Calculations on n-type carriers in D022 TaGa<sub>3</sub> with HSE06 + SOC yield a Seebeck coefficient (1e+18 cm⁻³ doping, 300 K) of -10 uV/K, a Seebeck coefficient (1e+19 cm⁻³ doping, 300 K) of -10 uV/K, a Seebeck coefficient (1e+20 cm⁻³ doping, 300 K) of -10 uV/K and a Seebeck coefficient (1e+21 cm⁻³ doping, 300 K) of -17 uV/K.